DFT results

With DFT (r2SCAN), we obtain for a Va(Mn)× center in tetragonal Mn3P in I-4 (site 8g at 0.18 0.72 0.49, Mn-rich) an unrelaxed defect formation energy of 1.11 eV and a ΔM_tot of 3 μ_B.

With DFT (r2SCAN), we obtain for a Va(Cu)× center in orthorhombic Zr2CuSi4 in Cmcm (Cu-rich) an unrelaxed defect formation energy of 1.59 eV and a ΔM_tot of 0.0 μ_B.

With r2SCAN+rVV10, we obtain for a neutral C vacancy in BaC2O4·2H2O in P21/c (site 4e at 0.21 0.7 0.42, C-rich) an unrelaxed defect formation energy of 8.89 eV and a ΔM_tot of 0.0 μ_B.

With DFT (r2SCAN), we obtain for a Va(O)× center in orthorhombic Sn3GeO8 in Immm (site 4h at 0 0.2 0.5, O-rich) an unrelaxed defect formation energy of 4.64 eV and a ΔM_tot of 0.0 μ_B.

Calculations on a Va(S)× center in monoclinic BiSb3S6 in P21/m (site 2e at 0.78 0.25 0.78, S-rich) with r2SCAN+rVV10 yield an unrelaxed defect formation energy of 1.88 eV and a ΔM_tot of 0.0 μ_B.

Calculations on a Va(Mg)× center in orthorhombic MgNi2Bi4 in Cmcm (Mg-rich) with r2SCAN+rVV10 yield an unrelaxed defect formation energy of 1.41 eV and a ΔM_tot of 0.0 μ_B.

Calculations on a neutral In vacancy in ZrIn3 in I4/mmm (site 4c at 0 0.5 0, In-rich) with DFT (r2SCAN) yield an unrelaxed defect formation energy of 1.20 eV and a ΔM_tot of 0.0 μ_B.

With DFT (r2SCAN), we obtain for a neutral N vacancy in Ba3Al2N4 in Pnna (site 8e at 0.04 0.1 0.67, N-rich) an unrelaxed defect formation energy of 3.83 eV and a ΔM_tot of 1 μ_B.

With DFT (r2SCAN), we obtain for a neutral P vacancy in AlPO4 in P6222 (P-rich) an unrelaxed defect formation energy of 18.42 eV and a ΔM_tot of 1 μ_B.

With DFT (r2SCAN), we obtain for a Va(Ni)× center in CaCu5-type ThNi5 (site 2c at 1/3 2/3 0, Ni-rich) an unrelaxed defect formation energy of 1.16 eV and a ΔM_tot of -0.5 μ_B.

Calculations on a neutral Sr vacancy in Sr2Sn in Pnma (site 4c at 0.15 0.25 0.57, Sr-rich) with DFT (r2SCAN) yield an unrelaxed defect formation energy of 2.79 eV.

With DFT (r2SCAN), we obtain for a neutral Ga vacancy in Mn6Ga29 in P-1 (site 2i at 0.05 0.9 0.02, Ga-rich) an unrelaxed defect formation energy of 0.92 eV and a ΔM_tot of 0.1 μ_B.

With DFT (r2SCAN), we obtain for a Va(As)× center in tetragonal Ba3Sc2Cr2As2O5 in I4/mmm (As-rich) an unrelaxed defect formation energy of 3.10 eV and a ΔM_tot of 0.0 μ_B.

With DFT (r2SCAN), we obtain for a neutral Au vacancy in eta-AuSn4 in Ccce (Au-rich) an unrelaxed defect formation energy of 1.32 eV.

With DFT (r2SCAN), we obtain for a Va(Ca)× center in rhombohedral Ca4RuO6 in R-3c (site 6a at 0 0 0.25, Ca-rich) an unrelaxed defect formation energy of 5.68 eV and a ΔM_tot of 0.0 μ_B.

Calculations on a Va(Ga)× center in monoclinic Y3Au7Ga4 in C2/m (site 4i at 0.12 0 0.84, Ga-rich) with DFT (r2SCAN) yield an unrelaxed defect formation energy of 1.37 eV.